Calculated properties

polar orthorhombic (Pca21) ZrO2 with Ba on 6.25% of the cation sites and compensating vacancies on 3.12% of the O sites, (111) film at +2% biaxial strain, one quasi-random Zr30Ba2O62 cell, lowest unconstrained path found for polarization reversal in 32 formula units | LDA (remark: not checked against measurements; the polar phase is strongly distorted) | ferroelectric switching energy barrier: 41.5 meV per formula unit
Li-Ti co-doped wurtzite GaN with 2.08% Li and 4.17% Ti on the cation sites, fully relaxed, one Ga45Ti2LiN48 SQS, uniform switching through the layered hexagonal (P6_3/mmc) structure | PBEsol (remark: not checked against measurements) | ferroelectric switching energy barrier: 397.4 meV per formula unit | E_reversed − E_initial (dopants fixed in place): -0.7 meV per formula unit | spontaneous polarisation along c, taken as half the switched charge: 132.8 μC cm⁻²
polar orthorhombic (Pca21) ZrO2 with Ce on 12.5% of the cation sites, (111) film at -2% biaxial strain, one quasi-random Zr28Ce4O64 cell, uniform polarization reversal with oxygen crossing the cation planes, through Pbcm | r²SCAN+rVV10 (remark: not checked against measurements) | ferroelectric switching energy barrier: 118.2 meV per formula unit | E_reversed − E_initial (dopants fixed in place): 6.5 meV per formula unit | spontaneous polarisation along c, taken as half the switched charge: 69.2 μC cm⁻² | spontaneous polarisation normal to the film surface, P_s,⊥: 41.2 μC cm⁻²
S-substituted polar orthorhombic ZrO2 (Pca2_1) with S on 1.56% of the anion sites, zero stress, Zr32O63S supercell, homogeneous switching with the polar and spacer layers exchanging roles | HSE06 on r²SCAN+rVV10 geometries (remark: not checked against measurements; the saddle didn't fully converge; the band's highest image may be no saddle) | ferroelectric switching energy barrier: 48.6 meV per formula unit
Pca2₁ HfO2 with 12.5% Ti on the cation sites, -2% biaxially strained (111) film, disorder represented by a single Hf28Ti4O64 SQS, concerted polarization flip, polar and spacer layers exchanging roles | r²SCAN (remark: not checked against measurements) | ferroelectric switching energy barrier: 44.2 meV per formula unit | E_reversed − E_initial (dopants fixed in place): -1.0 meV per formula unit | spontaneous polarisation along c, taken as half the switched charge: 57.7 μC cm⁻²
Sc- and Cl-doped o-ZrO2 (Pca2₁), Sc on 3.12% of cation sites and Cl on 1.56% of anion sites, zero pressure, single Zr31ScO63Cl SQS realization, lowest switching path found with all atoms free to move independently, 32 f.u. | r²SCAN+rVV10 (remark: not checked against measurements; the saddle is unconfirmed) | ferroelectric switching energy barrier: 42.5 meV per formula unit
polar orthorhombic (Pca21) Hf0.5Zr0.5O2 with Er on 6.25% of the cation sites and compensating vacancies on 1.56% of the O sites, (111)-oriented film at -2% epitaxial strain, biaxial, one Hf15Zr15Er2O63 special quasirandom structure, uniform switching through the Pbcm phase, oxygen ions passing through the cation planes | HSE06 on r²SCAN+rVV10 geometries (remark: not checked against measurements) | ferroelectric switching energy barrier: 163.5 meV per formula unit
polar orthorhombic (Pca21) Hf0.25Zr0.75O2 with Ba on 3.12% of the cation sites and compensating vacancies on 1.56% of the O sites, stress-free, one quasi-random Zr24Hf7BaO63 cell, lowest unconstrained path found for polarization reversal in 32 formula units | HSE06 on r²SCAN+rVV10 geometries (remark: not checked against measurements) | ferroelectric switching energy barrier: 60.4 meV per formula unit
polar orthorhombic (Pca21) Hf0.25Zr0.75O2 with Sc on 6.25% of the cation sites and compensating vacancies on 1.56% of the O sites, all stresses relaxed to zero, one SQS model Zr23Hf7Sc2O63, homogeneous (not domain-wall) switching with polar and spacer layers swapped | HSE06 on r²SCAN+rVV10 geometries (remark: not checked against measurements) | ferroelectric switching energy barrier: 40.7 meV per formula unit
ZrO2 in the polar orthorhombic Pca2_1 phase, (011)-oriented film at +2% biaxial strain, lowest unconstrained polarization-switching path found for 32 formula units | r²SCAN (remark: not checked against measurements) | ferroelectric switching energy barrier: 25.8 meV per formula unit
Zn- and W-codoped o-Hf0.5Zr0.5O2 (Pca2₁), Zn at 6.25% and W at 6.25% of the cation sublattice, zero pressure, single Hf14Zr14Zn2W2O64 SQS realization, lowest switching path found with all atoms free to move independently, 32 f.u. | HSE06 on r²SCAN+rVV10 geometries (remark: not checked against measurements) | ferroelectric switching energy barrier: 25.5 meV per formula unit
polar orthorhombic (Pca21) ZrO2 with Tm on 6.25% of the cation sites and compensating vacancies on 1.56% of the O sites, all stresses relaxed to zero, one SQS model Zr30Tm2O63, homogeneous (not domain-wall) switching with polar and spacer layers swapped | r²SCAN+rVV10 (remark: not checked against measurements) | ferroelectric switching energy barrier: 33.1 meV per formula unit | E_reversed − E_initial (dopants fixed in place): 14.7 meV per formula unit | spontaneous polarisation along c, taken as half the switched charge: 48.1 μC cm⁻²
polar orthorhombic (Pca21) HfO2 with Sc on 12.5% of the cation sites and compensating vacancies on 3.12% of the O sites, (111)-oriented film at +2% epitaxial strain, biaxial, one Hf28Sc4O62 special quasirandom structure, uniform switching through the Pbcm phase, oxygen ions passing through the cation planes | HSE06 on r²SCAN+rVV10 geometries (remark: not checked against measurements) | ferroelectric switching energy barrier: 178.9 meV per formula unit
Pca2₁ ZrO2 with 12.5% Ti on the cation sites, (001)-oriented film at +2% epitaxial strain, biaxial, one Zr28Ti4O64 special quasirandom structure, uniform switching through the Pbcm phase, oxygen ions passing through the cation planes | PBEsol (remark: not checked against measurements) | ferroelectric switching energy barrier: 135.2 meV per formula unit | E_reversed − E_initial (dopants fixed in place): 0.1 meV per formula unit | spontaneous polarisation along c, taken as half the switched charge: 81.3 μC cm⁻²
polar orthorhombic (Pca21) ZrO2 with In on 6.25% of the cation sites and compensating vacancies on 1.56% of the O sites, (111)-oriented film at -2% epitaxial strain, biaxial, one Zr30In2O63 special quasirandom structure, uniform switching through the Pbcm phase, oxygen ions passing through the cation planes | PBEsol (remark: not checked against measurements) | ferroelectric switching energy barrier: 131.8 meV per formula unit | E_reversed − E_initial (dopants fixed in place): 8.0 meV per formula unit | spontaneous polarisation along c, taken as half the switched charge: 66.2 μC cm⁻²
Hf0.5Zr0.5O2 in the polar orthorhombic Pca2_1 phase, (101)-oriented film at +2% biaxial strain, single Hf16Zr16O64 special quasirandom structure, lowest unconstrained polarization-switching path found for 32 formula units | HSE06 on r²SCAN+rVV10 geometries (remark: not checked against measurements; its saddle is one of uniform reversal) | ferroelectric switching energy barrier: 41.0 meV per formula unit
vacancy-compensated La-doped Pca2₁ HfO2 (La on 6.25% of cation sites, vacancies on 1.56% of O sites) with the dopants filling adjacent cation planes normal to b in turn, zero stress, Hf30La2O63 supercell, homogeneous switching with the polar and spacer layers exchanging roles | HSE06 on r²SCAN+rVV10 geometries (remark: not checked against measurements; may be too low, as this method's own top may lie elsewhere; another path to the same state is lower) | ferroelectric switching energy barrier: 53.1 meV per formula unit
La- and Nb-codoped o-ZrO2 (Pca2₁), La at 6.25% and Nb at 6.25% of the cation sublattice, -2% biaxially strained (001) film, disorder represented by a single Zr28La2Nb2O64 SQS, concerted polarization flip, polar and spacer layers exchanging roles | r²SCAN+rVV10 (remark: not checked against measurements) | ferroelectric switching energy barrier: 30.0 meV per formula unit | E_reversed − E_initial (dopants fixed in place): -3.2 meV per formula unit | spontaneous polarisation along c, taken as half the switched charge: 58.0 μC cm⁻²